Simulation summary

ErCo2Si2 in I4/mmm by r2SCAN => bulk modulus K 164 GPa
BCu2InSe4 in I-4, tetragonal by r2SCANh => theoretical band-gap energy 1.66 eV
CsPSr in P4/nmm, tetragonal, gap: HSE06, wavelength: 589, thickness: 500 by r2SCAN => theoretical Kane energy parameter of the lowest vertical band-to-band transition 0.57 eV
B2InO6Y in R-3, rhombohedral by r2SCAN => theoretical density 4.77 g/cc, decomposition energy (negative if stable) 15 meV per atom, atomization energy per atom 6.41 eV per atom